1. Ti3IrAgIn3 (space group P-6): r²SCAN (remark: doubtful) basal-plane resistivity due to electron-phonon scattering at 300 K 121.0 uOhm cm, phonon resistivity ρph parallel to c at T = 300 K 161.0 uOhm cm, λe-ph 0.430, conduction-electron mean free path at 300 K 3.897 nm
2. Ag3Sn4 intermetallic (space group #166): HSE06 calculated VBM–CBM gap 0.00 eV